Computed values

Q: What does r2SCAN meta-GGA give for Nb6Ir7Al16 in Fm-3m?
A: The real part of the relative permittivity at 633 nm is 9.0 and the ε2 at 633 nm is 24.

Task: estimate the r2SCAN meta-GGA result for half-Heusler MgCuBi in F-43m.
Answer: C11 100 GPa, C12 46.5 GPa and C44 40.0 GPa

Q: What does r2SCAN meta-GGA give for Ca3AgAu in Pm?
A: The ΔEf is -0.4 eV per atom.

Task: estimate the r2SCAN meta-GGA result for Zr3Cu3C in Fd-3m.
Answer: optical absorption per unit volume of a small spherical particle in water between 400 and 700 nm 18 μm²/μm³ and optical absorption per unit volume of a small spherical particle in water between 700 and 1350 nm 5.2 μm²/μm³

Q: What does r2SCAN meta-GGA give for AgPbBiF6 in P-31c?
A: The E_above_hull is 102 meV per atom, the E_coh per atom is 3.66 eV per atom, the crystal density is 6.36 g/cc and the formation enthalpy with spin-orbit coupling is -2.077 eV per atom.

Q: What does r2SCAN meta-GGA give for Sr(AsF6)F in P-1?
A: The shear modulus μ is 13.0 GPa, the elastic modulus is 34.5 GPa, the ν is 0.33, the crystal density is 3.94 g/cc, the bulk modulus is 30.4 GPa and the elastic anisotropy (universal index) is 5.5.

Task: estimate the r2SCAN meta-GGA result for La6Ru3Te in P21/m.
Answer: density of states at the Fermi level 0.49 per eV per atom

Q: What does r2SCAN meta-GGA give for erbium gallium garnet (Er3Ga5O12)?
A: The mean Bader atomic volume of erbium is 12.2 Å3, the mean Bader atomic volume of gallium is 8.0 Å3 and the mean Bader atomic volume of oxygen is 12.6 Å3.